Computed values

We ran HSE06 on an arsenic substitutional on nitrogen in beta-trisilicon tetranitride (N site, CN = 3 (Si), d_avg = 1.74 Å, M = 1 μB (q = +1), 0 μB (q = 0), metastable at q = +1) (remark: one charge is never the lowest (negative U)) and found that its ε(+/0) − Ev is 0.88 eV and its Ec − ε(+/0) is 4.89 eV.
We ran r2SCAN on a niobium substitutional on silicon in low quartz (silicon(IV) oxide) (spin magnetic moments of 0 and 1 μB in charge states +1 and 0, respectively) (remark: this method missed its lab check) and found that its ε(+/0) − Ev is 3.95 eV and its Ec − ε(+/0) is 2.66 eV.
We ran DD-RSH-CAM on a titanium substitutional on boron in h-boron nitride in P63/mmc (remark: less sure for a partly filled d or f shell; a charge may not be stable; this method missed its lab check) and found that its ε(-/2-) − Ev is 6.49 eV and its Ec − ε(-/2-) is 0.24 eV.
We ran dielectric-dependent range-separated hybrid r²SCAN on carbon atom replacing tellurium in a free-standing GaTe monolayer (remark: such values missed their lab check) and found that its ε(0/-) − Ev is 1.23 eV, its Ec − ε(0/-) is 1.61 eV, its charge-state transition energy E(0/-1) on the absolute vacuum scale is -4.86 eV, its ε(-/2-) − Ev is 3.04 eV, its Ec − ε(-/2-) is -0.20 eV and its charge-state transition energy E(-1/-2) on the absolute vacuum scale is -3.05 eV.
We ran HSE06 on O interstitial defect in amorphous InGaZnO4 (at a site where it rests at charge 0 as a peroxide ion, with O bonded to In at 2.22 Å, and O bonded to Ga at 1.92 Å, Ga at 2.08 Å, In at 2.39 Å) (remark: a learned potential made the glass; not checked against measurements, and a related check on crystals missed; one site in one model; includes a lasting rearrangement of the glass) and found that its ε(0/2-) − Ev is 1.45 eV.
When O replacing one S atom in isolated 1L puckered SnS is calculated with dielectric-dependent range-separated hybrid r²SCAN (remark: the defect holds the carrier little better than the perfect sheet does; one charge is never the lowest in HSE06 (negative U); such values missed their lab check), the ε(+/0) − Ev is 0.06 eV, the Ec − ε(+/0) is 3.02 eV, the charge-state transition energy E(+1/0) on the absolute vacuum scale is -5.61 eV, the ε(0/-) − Ev is 2.94 eV, the Ec − ε(0/-) is 0.14 eV and the charge-state transition energy E(0/-1) on the absolute vacuum scale is -2.73 eV.
When a vacancy of Ga in beta-Ga2O3 in C2/m (on the Ga site with 4 O neighbours at a mean 1.84 Å, net spin 2 μB at charge -1 and 1 μB at charge -2, in a metastable form at charge -2) is calculated with HISS (remark: one charge is never the lowest (negative U); this method missed its lab check), the ε(-/2-) − Ev is 2.89 eV and the Ec − ε(-/2-) is 2.50 eV.
We ran HSE06 on the complex formed by a carbon substitutional on oxygen and a silicon substitutional on hafnium in HfO2 (hafnium(IV) oxide) in Pca21 (most stable configuration of each charge state) (remark: not checked against measurements) and found that its ε(+/2-) − Ev is 3.58 eV, its pressure coefficient of ε(+1/-2) − EV is 11 meV/GPa and its pressure coefficient of the (+1/-2) transition level relative to the conduction band, as depth below the CBM is -2 meV/GPa.